Within GGA-PBE, a neutral Nb vacancy in TaNbO5 (Pm) (28-atom cell, from the pure elements) (remark: doubtful: it includes the strain energy of another functional's geometry) is found to have an E_form of 14.59 eV.

P at the O position (next to 2 Hf and 1 Ti) in Hf2ZrTiO8 (P-4m2) (1 in 16) was studied in LDA, where its lattice parameter c equals 10.07 Å, its doped-site bond distance d_avg, averaged over the 3 nearest neighbours equals 2.369 Å and its ΔV/V (per-atom volumes) equals 3.639 %.